| Formula | Symmetry | Case | Theory | Result |
|---|---|---|---|---|
| scheelite-type VScO4 | I41/a, #88 | +1.5% (001) biaxial strain, out-of-plane dimension fixed | r2SCAN+D3(BJ) | strain energy 6.455 meV per atom; direction-averaged in-plane stress σ_ip (positive for tension) 6.425 GPa |
| ZnMgTe2 | P-4m2, #115 | -2.25% (001) biaxial strain, out-of-plane dimension fixed | PET-OMAD-S+D3(BJ) (machine-learned potential) | strain energy 9.365 meV per atom; direction-averaged in-plane stress σ_ip (positive for tension) -2.378 GPa |
| InGaBP3 | P3m1 | +1% biaxial strain in the (0001) plane, other dimensions held | DFT-r2SCAN | strain energy 2.206 meV per atom; direction-averaged in-plane stress σ_ip (positive for tension) 1.897 GPa |
| ScMgNO | P4/mmm, #123 | +2.4% strain along [001], no Poisson relaxation | SCAN | strain energy 6.187 meV per atom; uniaxial stress σ (positive in tension) 7.912 GPa |
| In2Mg2O5 | R3m, #160 | uniaxial strain ε = -1.5% along [0001] | DFT-r2SCAN | strain energy 1.579 meV per atom; uniaxial stress σ (positive in tension) -2.600 GPa |
| Mg2ZnO3 | Cc | +2.4% biaxial strain in the (001) plane | PET-OMat-S (machine-learned potential) | strain energy 10.22 meV per atom; direction-averaged in-plane stress σ_ip (positive for tension) 5.402 GPa |
| LaGeN2F | Cmcm, #63 | uniaxial strain ε = -0.8% along [100] | PET-OMat-S (machine-learned potential) | strain energy 0.380 meV per atom; uniaxial stress σ (positive in tension) -0.943 GPa |
| Rb2GeF4Br2 | I4/mmm | +2.25% biaxial strain in the (100) plane | r2SCAN+rVV10 | strain energy 2.885 meV per atom; direction-averaged in-plane stress σ_ip (positive for tension) 0.812 GPa |